Computed values

compound  symmetry  system  experimental value  method  remark  result
Cu2ZrP2  P-3m1  -  -  DFT-HSE06  -  lowest optical phonon at the zone centre (negative if imaginary) 111.1 cm⁻¹
MgTaAu2  I4/mmm  -  -  PET-OMat-S (machine-learned potential)  -  formation energy -0.16 eV/atom
SrRu2S4O2  C2  -  -  r2SCAN+SOC  -  calculated band gap 0.00 eV
ZnAsS3  C2/m  -  -  optB86b-vdW  doubtful: it includes the strain energy of another functional's geometry  formation energy -0.32 eV/atom
PbCrF6  R-3  -  -  DFT-PBEsol  -  elastic constant C13 8.80 GPa; elastic constant C33 34.36 GPa; elastic constant C44 20.86 GPa; Poisson's ratio (Hill average) 0.126; longitudinal speed of sound in a polycrystal 2.173 km/s; transverse speed of sound in a polycrystal 1.421 km/s
Rb2K2AuICl2  P2/m  -  -  DFT-r2SCAN  -  mean distance from Rb to its 6 nearest neighbours 3.389 Å; mean distance from K to its 6 nearest neighbours 3.387 Å
GaN  R3m  at 5 GPa  GaN (hexagonal, P63mc) at ambient pressure: static permittivity = 9 (298 K)  DFT-PBEsol  -  static dielectric constant 10.1
SnMoO4  I41md  -  -  TASK  not the ground state  calculated band gap 0.00 eV